DFT results

We ran PBEsol on HSE06 geometries on Cu on Si's site in α-quartz SiO2 (P3221) (charge +1, spin 2, about C2 symmetry, nucleus: Cu with 4 O at 1.74 to 1.99 Å, part of the defect and with the most spin) (remark: transition-metal guests' couplings missed their lab check; a lower, rearranged state exists; the orbital term is left out, and may be large) and found that its anisotropic part (A∥ − A_iso)/2 of the ⁶³Cu hyperfine interaction is 23.4 MHz.
When the point defect Cu_Si in N2OSi2 (Cmc21) (charge +1, spin 2, about C1 symmetry, nucleus: Cu with 1 O at 1.78 Å and 3 N at 1.85 to 1.97 Å, part of the defect and with the most spin) is calculated with r2SCAN on HSE06 geometries (remark: transition-metal guests' couplings missed their lab check; the orbital term is left out, and may be large), the anisotropic part (A∥ − A_iso)/2 of the ⁶³Cu hyperfine interaction is -26.8 MHz.